Simulation summary

Within rev-vdW-DF2//r2SCAN+rVV10, tricarbonyl(1,3-cyclohexadiene)ruthenium adsorbed on a full inhibitor layer of butanal (bound by butanal → C4H7O* + ½ H2; 3.8 per nm²), less one molecule per cell, on bare Ru(0001) (1.57 nm² cell) (remark: not checked against measurements; it binds more strongly between the inhibitors; the inhibitors move aside, over an unknown barrier) is found to have a molecular adsorption energy, E(surface + molecule) − E(surface) − E(molecule) of -0.49 eV.
the gas-phase dissociative ionization e⁻ + AlHEt → AlEt⁺ + H + 2 e⁻ was studied in PBE0-D3(BJ)//ωB97X-D3(BJ) (remark: not checked against measurements), where its 0 K thermochemical limit for the reaction equals 9.38 eV.